Calculated properties

isolated CO$_{2}$ molecule on an unsupported h-BN monolayer containing a 13-atom pore (three rings around one B) with one H on each of the 9 rim atoms, saddle-point configuration for penetration | HSE06-D3(BJ) on r²SCAN+rVV10 geometries | calculated Γ–Γ electronic gap with 92 membrane atoms per supercell 5.34 eV